Calculated properties

PBEsol gives MnPd8 (space group I4/mmm, #139) (magnetic moments reversed on every other (101) plane) a density of 11.60 g/cm³ and a mean distance to the nearest neighbour of 2.706 Å.

r²SCAN+rVV10 gives Sn3SSe2Te3 (space group P3m1, #156) a density of 5.945 g/cm³, a mean distance to the nearest neighbour of 2.789 Å, a lattice constant a of 3.949 Å, a lattice constant c of 19.22 Å and a mean distance from the Sn site to its 6 nearest neighbours of 2.818 Å.

r²SCAN+D3(BJ) gives TiSn3TeSe7 (space group Cm, #8) a density of 5.716 g/cm³, a mean distance to the nearest neighbour of 2.647 Å, a lattice constant a of 12.47 Å, a lattice constant b of 7.633 Å, a lattice constant c of 9.045 Å and a β of the conventional cell of 133.0 °.

rev-vdW-DF2 predicts that VSe2 (space group P-3m1) (spins alternating (10-10) planes) has a density of 5.903 g/cm³ and a mean distance to the nearest neighbour of 2.480 Å.

r2SCAN predicts that Nb4Pt5Pd (space group P4/mmm) has a density of 15.12 g/cm³, a mean distance to the nearest neighbour of 2.796 Å, a lattice constant a of 2.801 Å, a lattice constant c of 20.34 Å and a mean distance from the Nb site to its 12 nearest neighbours of 2.827 Å.

r2SCAN gives ordered KTe0.75Se0.25 (space group Pm, #6) a density of 3.705 g/cm³, a mean distance to the nearest neighbour of 3.103 Å, a lattice constant a of 5.600 Å, a lattice constant b of 4.668 Å, a lattice constant c of 10.60 Å and a β of the conventional cell of 90.58 °.

r2SCAN gives Al5CuIrTi (space group P3m1, #156) a density of 5.936 g/cm³, a mean distance to the nearest neighbour of 2.532 Å, a lattice constant a of 4.199 Å, a lattice constant c of 8.034 Å and a mean distance from the Ti site to its 14 nearest neighbours of 2.890 Å.

r2SCAN gives Ti4Cr3 (space group I4/mmm, #139) a density of 5.709 g/cm³, a mean distance to the nearest neighbour of 2.555 Å, a lattice constant a of 2.983 Å, a lattice constant c of 22.71 Å and a mean distance from the Ti site to its 14 nearest neighbours of 2.884 Å.